{"formula": "Sc-atom interstitial in amorphous SiCN:H film material with hydrogen concentration of 39 at.%", "case": "charge +1, mean over cells", "xc": "HSE06 on r2SCAN geometries", "remark": "not checked against measurements; the glass is a bond-switching model; an electronic state is unsure", "barrier to migrate 10 Å from its lowest site [eV]": 4.00}
{"formula": "Cu atom inserted into amorphous Zn2SiO4", "case": "charge +2, mean over cells", "xc": "DD-PBE0 on r2SCAN geometries", "remark": "not checked against measurements; a learned potential made the glass; a lower path may be missing", "barrier to migrate 10 Å from its lowest site [eV]": 2.36}
{"formula": "Na atom inserted into amorphous TiO2", "case": "charge +1, mean over cells", "xc": "PBEsol on r2SCAN geometries", "remark": "not checked against measurements; a learned potential made the glass", "barrier to migrate 10 Å from its lowest site [eV]": 2.26}
{"formula": "extra Cu atom in organosilicate glass (SiCOH) with one methyl group to each Si", "case": "charge 0, mean over cells", "xc": "DFT (r2SCAN)", "remark": "not checked against measurements; the glass is a bond-switching model; charge or spin leaves the guest in some cells; a lower path may be missing", "barrier to migrate 10 Å from its lowest site [eV]": 1.51}